Compound & Case & Functional & Remark & Isotropic ²⁹Si hyperfine parameter A_iso [MHz] & Axial component b of the ²⁹Si hyperfine tensor (A∥ = a + 2b) [MHz] \\
\hline
c-Si & As_Si-S_Si complex, charge 0, spin 1/2, about Cs symmetry, nucleus: Si with 4 Si at 2.35 to 2.37 Å, 3.75 Å from the atom with the most spin, mean of 2 alike & r2SCAN on HSE06 geometries & the cell is far too small for this state; the isotropic part lacks core polarization & -18.1 & -0.95 \\